Simulation summary

According to optB88-vdW, In_Si (10-fold site) in TiTaGe₂Si₂ (space group C2) (In doping level: 8.33%) has a DOS near E_F (about ±0.4 eV) of 0.322 states/eV per atom.
According to optB88-vdW, Sᵢ⁰ in NbWS₂Se₂ (space group P-6m2) (24-atom host supercell) (remark: doubtful: the cells may differ in a second way, such as a distortion that only some of them made, so their differences needn't come from the stated change) has a DOS near E_F (about ±0.4 eV) of 0.171 states/eV per atom.
According to PBE+D3(BJ), Moᵢ⁰ in MoReS₂Se₂ (space group P1) (24-atom host supercell) (remark: doubtful: the cells may differ in a second way, such as a distortion that only some of them made, so their differences needn't come from the stated change) has a DOS near E_F (about ±0.4 eV) of 0.445 states/eV per atom.
At the PBEsol level, ordered In₁.₅Ga₀.₅NAs (space group Fmm2) shows a DOS near E_F (about ±0.4 eV) of 0.161 states/eV per atom and a ΔE_mix vs. P-4m2 Ga₂NAs and P-4m2 In₂NAs of -2.568 meV atom⁻¹.